Relaxed structures from a DFT study of O3 adsorbed on Ru(0001) precovered with 2.9 tmm per nm²

They can include metastable forms and reference structures, such as a clean host or a free molecule. Learned potentials proposed many of the starting structures, and made any amorphous part.

A slab (C12H18O3Ru64), relaxed in rev-vdW-DF2 with the first 32 atoms held:
97
Lattice="10.8425 0 0 -5.4212 9.3898 0 0 0 25" pbc="T T F"
Ru 0 1.565 6
Ru 2.711 1.565 6
Ru 5.421 1.565 6
Ru 8.132 1.565 6
Ru -1.355 3.912 6
Ru 1.355 3.912 6
Ru 4.066 3.912 6
Ru 6.777 3.912 6
Ru -2.711 6.26 6
Ru 0 6.26 6
Ru 2.711 6.26 6
Ru 5.421 6.26 6
Ru -4.066 8.607 6
Ru -1.355 8.607 6
Ru 1.355 8.607 6
Ru 4.066 8.607 6
Ru 1.355 0.783 8.138
Ru 4.066 0.783 8.138
Ru 6.777 0.783 8.138
Ru 9.487 0.783 8.138
Ru 0 3.13 8.138
Ru 2.711 3.13 8.138
Ru 5.421 3.13 8.138
Ru 8.132 3.13 8.138
Ru -1.355 5.477 8.138
Ru 1.355 5.477 8.138
Ru 4.066 5.477 8.138
Ru 6.777 5.477 8.138
Ru -2.711 7.825 8.138
Ru 0 7.825 8.138
Ru 2.711 7.825 8.138
Ru 5.421 7.825 8.138
Ru -4.067 8.598 10.242
Ru -0.004 1.562 10.251
Ru 2.725 1.568 10.252
Ru 5.419 1.57 10.268
Ru 8.143 1.56 10.286
Ru -1.361 3.895 10.255
Ru 1.355 3.899 10.277
Ru 4.071 3.9 10.276
Ru 6.769 3.901 10.271
Ru 2.723 6.245 10.253
Ru -2.712 6.263 10.254
Ru -0.004 6.259 10.261
Ru 5.407 6.276 10.283
Ru -1.353 8.612 10.265
Ru 1.346 8.613 10.261
Ru 4.09 8.618 10.271
Ru 4.043 0.727 12.349
Ru 1.306 0.782 12.294
Ru 6.802 0.805 12.326
Ru -1.346 5.504 12.345
Ru 1.369 5.473 12.293
Ru 4.049 5.451 12.318
Ru 6.766 5.537 12.324
Ru -2.77 7.777 12.342
Ru -0.022 7.82 12.304
Ru 2.652 7.782 12.285
Ru 9.435 0.75 12.45
Ru 2.675 3.096 12.356
Ru 5.414 3.116 12.369
Ru -0.017 3.159 12.361
Ru 8.1 3.177 12.369
Ru 5.379 7.757 12.678
O -3.94 6.967 13.785
O 0.22 0.214 13.9
C 1.679 7.255 14.235
C 8.262 0.095 14.309
C 2.903 8.012 14.394
H 7.235 0.478 14.518
C 3.996 0.715 14.513
C 3.999 2.161 14.491
C 2.744 2.87 14.505
C 5.237 2.906 14.513
C -0.176 3.432 14.499
C 8.165 3.514 14.506
C -1.403 4.194 14.492
C -1.356 5.631 14.514
C 4.187 7.306 14.504
H 0.742 7.773 14.52
H 1.702 6.212 14.598
H 4.061 6.221 14.7
H 7.343 4.146 14.848
H 3.071 0.252 14.881
H 4.9 0.254 14.927
H 1.906 2.27 14.871
H 6.085 2.348 14.913
H -0.23 2.428 14.944
H 5.162 3.914 14.944
H 0.675 4.005 14.876
H -2.259 6.145 14.854
H -0.435 6.054 14.918
H 8.981 0.63 14.953
H 8.183 2.536 14.997
H 2.792 3.872 14.952
O 0.381 0.348 15.235
H 4.922 7.739 15.2

A slab (C12H18O3Ru64), relaxed in rev-vdW-DF2 with the first 32 atoms held:
97
Lattice="10.8425 0 0 -5.4212 9.3898 0 0 0 25" pbc="T T F"
Ru 0 1.565 6
Ru 2.711 1.565 6
Ru 5.421 1.565 6
Ru 8.132 1.565 6
Ru -1.355 3.912 6
Ru 1.355 3.912 6
Ru 4.066 3.912 6
Ru 6.777 3.912 6
Ru -2.711 6.26 6
Ru 0 6.26 6
Ru 2.711 6.26 6
Ru 5.421 6.26 6
Ru -4.066 8.607 6
Ru -1.355 8.607 6
Ru 1.355 8.607 6
Ru 4.066 8.607 6
Ru 1.355 0.783 8.138
Ru 4.066 0.783 8.138
Ru 6.777 0.783 8.138
Ru 9.487 0.783 8.138
Ru 0 3.13 8.138
Ru 2.711 3.13 8.138
Ru 5.421 3.13 8.138
Ru 8.132 3.13 8.138
Ru -1.355 5.477 8.138
Ru 1.355 5.477 8.138
Ru 4.066 5.477 8.138
Ru 6.777 5.477 8.138
Ru -2.711 7.825 8.138
Ru 0 7.825 8.138
Ru 2.711 7.825 8.138
Ru 5.421 7.825 8.138
Ru -1.351 3.882 10.249
Ru 0.026 6.27 10.248
Ru 0.004 1.559 10.284
Ru 2.716 1.561 10.263
Ru 5.419 1.565 10.259
Ru 8.14 1.559 10.279
Ru 1.362 3.906 10.279
Ru 4.07 3.904 10.261
Ru 6.78 3.91 10.276
Ru -2.73 6.273 10.252
Ru 2.713 6.258 10.277
Ru 5.427 6.26 10.276
Ru -4.063 8.605 10.281
Ru -1.353 8.609 10.279
Ru 1.362 8.603 10.276
Ru 4.073 8.605 10.26
Ru 1.356 0.779 12.323
Ru 6.777 0.784 12.303
Ru 0.024 3.139 12.337
Ru 8.117 3.136 12.327
Ru 1.353 5.445 12.332
Ru -1.356 5.476 12.253
Ru 4.068 5.474 12.305
Ru 6.781 5.455 12.334
Ru -2.686 7.841 12.341
Ru -0.022 7.836 12.331
Ru 4.075 0.779 12.363
Ru 9.484 0.785 12.381
Ru 2.71 3.133 12.362
Ru 5.441 3.141 12.359
Ru 2.691 7.813 12.374
Ru 5.42 7.81 12.373
C -2.588 4.779 14.232
C -0.068 4.758 14.236
C -1.325 6.954 14.212
C -1.323 5.499 14.35
C 9.416 0.619 14.537
C 4.139 0.934 14.509
C 4.129 2.383 14.502
C 2.872 3.107 14.513
C 5.378 3.113 14.518
C 2.705 7.85 14.543
C 5.216 7.801 14.526
C 3.972 8.553 14.513
H -0.09 3.72 14.626
H 8.268 3.737 14.608
H 0.829 5.29 14.613
H 7.367 5.327 14.61
H -2.217 7.473 14.623
H -0.404 7.458 14.575
H 3.235 0.465 14.919
H 5.064 0.489 14.901
H 8.5 1.075 14.937
H 2.034 2.55 14.95
H 6.234 2.556 14.919
H 2.947 4.132 14.903
H 5.317 4.132 14.921
H 5.117 6.778 14.915
H 1.863 8.427 14.945
H -0.518 1.044 14.978
H 2.75 6.834 14.953
H -4.763 8.327 14.95
O 1.331 0.813 16.115
O -3.067 8.266 16.549
O -3.616 9.363 17.029

A slab (C12H18O3Ru64, net moment 1.8 μB), relaxed in rev-vdW-DF2 with the first 32 atoms held:
97
Lattice="10.8425 0 0 -5.4212 9.3898 0 0 0 25" pbc="T T F"
Ru 0 1.565 6
Ru 2.711 1.565 6
Ru 5.421 1.565 6
Ru 8.132 1.565 6
Ru -1.355 3.912 6
Ru 1.355 3.912 6
Ru 4.066 3.912 6
Ru 6.777 3.912 6
Ru -2.711 6.26 6
Ru 0 6.26 6
Ru 2.711 6.26 6
Ru 5.421 6.26 6
Ru -4.066 8.607 6
Ru -1.355 8.607 6
Ru 1.355 8.607 6
Ru 4.066 8.607 6
Ru 1.355 0.783 8.138
Ru 4.066 0.783 8.138
Ru 6.777 0.783 8.138
Ru 9.487 0.783 8.138
Ru 0 3.13 8.138
Ru 2.711 3.13 8.138
Ru 5.421 3.13 8.138
Ru 8.132 3.13 8.138
Ru -1.355 5.477 8.138
Ru 1.355 5.477 8.138
Ru 4.066 5.477 8.138
Ru 6.777 5.477 8.138
Ru -2.711 7.825 8.138
Ru 0 7.825 8.138
Ru 2.711 7.825 8.138
Ru 5.421 7.825 8.138
Ru -1.357 3.904 10.242
Ru 1.36 8.603 10.245
Ru -0.004 1.543 10.25
Ru 2.724 1.561 10.26
Ru 5.408 1.565 10.268
Ru 8.141 1.567 10.27
Ru 1.359 3.921 10.267
Ru 4.06 3.91 10.25
Ru 6.781 3.917 10.259
Ru 2.708 6.246 10.284
Ru -2.718 6.258 10.266
Ru 0.022 6.264 10.256
Ru 5.42 6.257 10.29
Ru -4.063 8.594 10.274
Ru -1.35 8.607 10.274
Ru 4.07 8.594 10.256
Ru 1.365 0.839 12.326
Ru 6.764 0.753 12.285
Ru 0.05 3.068 12.312
Ru 8.145 3.121 12.293
Ru -1.406 5.428 12.318
Ru 4.037 5.429 12.341
Ru 6.77 5.495 12.309
Ru -2.686 7.865 12.336
Ru 4.111 0.819 12.394
Ru 9.452 0.778 12.36
Ru 5.502 3.132 12.351
Ru 1.293 5.508 12.396
Ru -0.059 7.84 12.351
Ru 2.702 7.814 12.367
Ru 5.442 7.848 12.37
Ru 2.653 3.17 12.477
O 1.27 2.282 13.748
C 3.537 3.83 14.345
C -0.952 7.43 14.302
C -0.734 5.979 14.42
C 9.468 0.776 14.525
C 4.179 1.365 14.517
C 4.564 2.78 14.463
C 5.938 3.171 14.517
H 3.982 4.854 14.47
C -1.864 5.099 14.454
C 0.637 5.466 14.492
H -2.009 7.726 14.525
C 2.931 7.921 14.516
C 5.434 8.056 14.535
C 4.145 8.722 14.508
H -1.698 4.075 14.81
H -2.821 5.533 14.767
H 3.167 1.187 14.903
H 8.53 1.162 14.94
H -0.488 1.318 14.872
H 6.662 2.42 14.85
H 6.156 4.184 14.871
H 0.69 4.435 14.864
H 3.077 6.916 14.924
H -0.294 8.062 14.917
H 2.054 8.422 14.946
H -4.575 8.668 14.898
H 4.93 0.739 15.015
H 2.671 3.737 15.013
H 1.325 6.129 15.025
H 5.427 7.055 14.982
O 7.102 6.388 17.017
O -3.094 7.443 17.025
